compound & symmetry & case & theory & remark & result \\
\hline
SrCaZr$_2$O$_6$ & Cmmm & - & r²SCAN+rVV10 & - & effective mass of electrons 0.55 m_0 \\
GeSi3O8 & C2 & +1.6% uniaxial strain along [010], other dimensions held & PBE & - & theoretical band-gap energy 4.89 eV \\
CuInSn & Cm & - & LDA & - & mean distance between the copper site and the 8 closest atoms 2.708 Å \\
Co$_2$GeS$_2$Se & P2$_1$ & ε$_{biax}$ = -1.2% in the (010) plane & LDA & doubtful: the gap is so narrow that the bands may be crossed or inverted & theoretical lowest direct band-gap energy E$_{dir}$ 0.450 eV \\